Calculated properties

r²SCAN predicts that monoclinic Nb3MnC (Cm, No. 8) has a magnetic moment of 0.68 μB per atom.
r2SCAN+rVV10 predicts that LaAgMgSe3 (C2/m) has a magnetic moment of 0.00 μB per atom.
r2SCAN+rVV10 gives triclinic Bi2O2(SO3) (P-1, No. 2) a magnetic moment of 0.00 μB per atom.
r2SCAN+U gives triclinic CoFe3V2O10 (P1, No. 1) a magnetic moment of 0.06 μB per atom.
r²SCAN predicts that cubic TiW2Mn (F-43m, No. 216) has a magnetic moment of 0.00 μB per atom.
r²SCAN predicts that tetragonal Mn2GaGe (I4mm, No. 107) has a magnetic moment of 0.01 μB per atom.
r2SCAN+rVV10 predicts that rhombohedral Sn3SbAs (R3m, No. 160) has a magnetic moment of 0.00 μB per atom.
r2SCAN+rVV10 predicts that orthorhombic RbLiCu2Cl4 (I222, No. 23) has a magnetic moment of 0.00 μB per atom.